Calculated properties

| Compound | Space group | Method | Formation energy from the elements [eV/atom] |
|---|---|---|---|
| NiZrF6 | R-3 | r²SCAN+U | -3.39 |
| BClEu2O3 | #164 | PBE | -2.72 |
| MgMn4BeAs4 | P-4m2 | r2SCAN | -0.42 |
| Al2O8PV | #5 | r²SCAN+U | -2.85 |
| AlMn3Ni4 | #229 | r2SCAN | -0.37 |
| BeGeNi2 | #225 | r2SCAN | -0.28 |
| Au4Mn | #62 | PBE | -0.06 |
| BaPd2As2 | I4/mmm | r2SCAN | -0.84 |